zinc-blende ZnS (space group F-43m), Au on Zn's site, in its lowest form at each charge by HSE06 (remark: not checked against measurements) => formation energy relative to the unstrained crystal at -1.5% hydrostatic volume strain, charge -1, Fermi energy at the valence band edge 39 meV, formation energy relative to the unstrained crystal at +1.5% hydrostatic volume strain, charge -1, Fermi energy at the valence band edge -38 meV, change in defect formation energy at -2% biaxial strain in the (001) plane, most favorable orientation, charge state -1, Fermi level at the VBM -22 meV, change in defect formation energy at +2% biaxial strain in the (001) plane, most favorable orientation, charge state -1, Fermi level at the VBM -141 meV, formation enthalpy change of the defect in charge state -1 with uniaxial loading along [110] to -1% strain, preferred orientation, Fermi energy at the valence-band edge -33 meV, formation enthalpy change of the defect in charge state -1 with uniaxial loading along [110] to +1% strain, preferred orientation, Fermi energy at the valence-band edge -37 meV
Zn-doped InSb (F-43m, 2.3×10²⁰ cm⁻³, 1.56% of In sites substituted), ordered neutral dopants, r2SCAN+rVV10 lattice parameters of the pristine host, spin-orbit coupling neglected by TASK on r2SCAN geometries (remark: the same calculation in HSE06 missed its lab check) => calculated E<sub>g</sub>(charged) − E<sub>g</sub>(neutral) for the undoped host with as many holes in jellium 0.002 eV, increase in the absorption threshold energy on adding the same number of holes to the undoped host in jellium 0.272 eV, m*<sub>h</sub>,opt of the undoped host at matched carrier density with jellium compensation 0.353 m_e, unscreened free-carrier plasma energy of the dopant-free host under p-type jellium doping to the same carrier concentration 0.938 eV
O vacancy with added F near the interface of Al<sub>2</sub>O<sub>3</sub> on In<sub>0.5</sub>Ga<sub>0.5</sub>As(001) terminated by As, 2.8 Å inside the amorphous Al<sub>2</sub>O<sub>3</sub> layer from interface 1, the top As-terminated (001) In<sub>0.5</sub>Ga<sub>0.5</sub>As face by HSE06 (remark: one site in one model; not checked against measurements) => defect passivation energy with a reservoir of F<sub>2</sub> molecules and a mid-gap Fermi level in In<sub>0.5</sub>Ga<sub>0.5</sub>As (negative for an exothermic reaction) -5.11 eV, passivation reaction energy (negative if exothermic) from HF, releasing 1/2 H<sub>2</sub>, Fermi level at mid-gap of In<sub>0.5</sub>Ga<sub>0.5</sub>As -2.20 eV
gallium zinc oxide (amorphous, 1 Ga per 2 Zn), O atom (of a hydroxyl; neighbours Ga at 1.84 Å (which has 4 O), Ga at 1.88 Å (4 O); H at 0.996 Å; 1.0 Å from the defect) at interstitial H (charge -1; as a hydroxyl; nearest metals Ga at 2.4 Å, Ga at 2.5 Å, Zn at 2.8 Å, Ga at 2.8 Å and Zn at 3.3 Å) by r²SCAN (remark: such values missed their lab check; a learned potential made the glass; it may ionize in a larger cell; metals trap two of the electrons, and in HSE06 such forms are almost never as stable as charge +1; includes a lasting rearrangement of the glass) => ¹⁷O quadrupolar coupling constant C_Q 7.01 MHz, η<sub>Q</sub> 0.52
amorphous InGaZnO<sub>4</sub> with a surface OH density of 6.9 nm⁻², band of the Ga-O stretch of OH bonded to Ga and Hf (one mode per cell) at the reacting site after the step O-H* + HfCl4 → O-HfCl3* + HCl, 1.2 nm² surface cell by PBEsol (remark: such values missed their lab check in r2SCAN+rVV10; one small patch, and a learned potential made the glass; the product may have lower forms) => ν̃_harm 487 1/cm
a-SiO<sub>2</sub> with 4.1 OH/nm², reaction O-H* + O-Ni(acac)* → (O)2Ni* + Hacac (later ligand exchange; following O-H* + Ni(acac)2 → O-Ni(acac)* + Hacac; the grafted Ni is bonded to one O, one OH and one Si of the surface), 1.45 nm² supercell by transition-state theory on rev-vdW-DF2//r2SCAN+rVV10 (remark: r2SCAN+rVV10 missed its lab check on barriers; a second program differs on some of this step's energies; a spin crossing wasn't calculated; a structure isn't fully relaxed; one patch of a glass that a learned potential made; the products lie above the transition state) => log10 of k in 1/s for the activated step at a temperature of 100 °C 4.6, log10 of k in 1/s for the activated step at a temperature of 200 °C 6.2, log10 of k in 1/s for the activated step at a temperature of 300 °C 7.3, log10 of k in 1/s for the activated step at a temperature of 400 °C 8.0
AlSb:Mg (F-43m, [Mg] = 1.1×10²¹ cm⁻³, 6.25% of the Al sublattice), ordered neutral dopants, r2SCAN+rVV10 lattice parameters of the pristine host, spin-orbit coupling neglected by LAK on r2SCAN geometries (remark: not checked against measurements) => change in VBM energy due to doping, with the host atom cores as reference 0.111 eV, Bloch spectral weight of the VB edge 95 %, projection of the VBM state onto Mg 0.8 %, ΔE<sub>CBM</sub> (doped minus undoped, host cores aligned) 0.089 eV, spectral weight P<sub>Km</sub>(k) of the conduction band edge state 98 %, magnesium character of the conduction band edge 0.7 %
MgO (space group Fm-3m), Rh on Mg's site, charge +2, spin 1/2, about D4h symmetry, nucleus: O with 6 Mg at 2.09 to 2.13 Å, 3.62 Å from the atom with the most spin, mean of 8 alike by DD-PBE0 on HSE06 geometries => ¹⁷O hyperfine coupling (A<sub>xx</sub> + A<sub>yy</sub> + A<sub>zz</sub>)/3 -0.47 MHz, anisotropic part b of the ¹⁷O hyperfine interaction (A∥ = a<sub>iso</sub> + 2b) -0.46 MHz, C<sub>Q</sub>(¹⁷O) -0.10 MHz, integrated spin magnetization in the atom's Voronoi volume 0.002 electrons
trimethylgallium molecule adsorbed on the bare (100) surface of TaC, non-dissociative adsorption, θ = 0.78 nm⁻² by r2SCAN+rVV10 => Q<sub>Bader</sub>(adsorbate), net -0.15 e, ΔΦ -0.11 eV
a bilayer of H-MoSeTe (Se-Mo-Te from the bottom) midway between AbA BaB and AbA CbC stacking, sites lettered from the bottom, anions in capitals by r2SCAN+rVV10 (remark: not checked against measurements) => energy measured from that of the AbA BaB registry 27.23 meV per unit cell, interlayer separation measured between the facing planes of atoms 3.538 Å, potential step (top vacuum minus bottom vacuum) 1425.4 mV
splitting of CCCH<sub>2</sub>CH<sub>2</sub>CH(O)CO* into co-products CCCH<sub>2</sub>CH<sub>2</sub>CHO* and CO* on the (100) face of iridium by rev-vdW-DF2 => breaking C–C bond length in the transition state 2.13 Å, magnitude of the imaginary frequency at the transition state in the rigid-slab approximation 475 1/cm, q<sub>Bader</sub>(ads) at the TS -0.88 e, ZPE difference between transition state and initial state -0.08 eV
amorphous In-Ga oxide (In:Ga = 1:5), O atom (bonded to 1 In and 2 Ga; 3.75 Å from the defect) at an O vacancy with one H 3.0 Å away (charge -1; as H on metal; the missing O was bonded to 3 Ga; the metals nearest to the vacant site are Ga at 1.4 Å, Ga at 1.7 Å, Ga at 2.2 Å, Ga at 3.5 Å and Ga at 3.5 Å) by LAK on r2SCAN geometries (remark: such values missed their lab check; a learned potential made the glass; metals trap two of the electrons, and in HSE06 such forms are almost never as stable as charge +1; includes a lasting rearrangement of the glass) => ¹⁷O quadrupolar coupling constant C_Q 4.85 MHz
Si nitride Si-N scission by HF (SiF<sub>3</sub>-NHSiH<sub>3</sub> cluster, aqueous phase), associative pathway, 2 additional explicit waters, etchant concentration 1 mol/L by ωB97M-V/SMD//B3LYP-D4 (remark: this method missed its lab check) => ΔG<sub>PC</sub> relative to isolated reactants (T = 25 °C) -59.5 kJ/mol
α-gallium(III) nitride, S<sub>N</sub>–V<sub>Ga</sub> complex, charge 0, spin 1, about C1 symmetry, nucleus: N with 3 Ga at 1.93 to 1.94 Å, with the most spin, mean of 2 alike by DD-PBE0 on HSE06 geometries => isotropic hyperfine parameter A<sub>iso</sub> of ¹⁴N 17.2 MHz, nitrogen-14 anisotropic hyperfine parameter (A∥ − a)/2 19.1 MHz, ¹⁴N NQCC 4.03 MHz, integrated spin magnetization in the atom's Voronoi volume 0.827 electrons
monoclinic BiSbTe<sub>3</sub> (space group P2/m), Co<sub>Bi</sub>, atomically ordered alloy by HSE06 (remark: a further charge may be stable; this method missed its lab check) => highest stable charge state 0.00 e
gallium zinc oxide (amorphous, 5 Ga per 1 Zn), Ga atom (bonded to 4 O; 2.90 Å from the defect) at an O vacancy holding one H (charge -1; as H on metal; the missing O was bonded to 2 Ga and 1 Zn; nearest metals Ga at 1.6 Å, Ga at 1.6 Å, Zn at 2.3 Å, Ga at 2.9 Å and Ga at 3.1 Å) by HSE06 on r2SCAN geometries (remark: such values missed their lab check; a learned potential made the glass; metals trap two of the electrons) => ⁷¹Ga NMR quadrupolar coupling parameter C_Q 16.3 MHz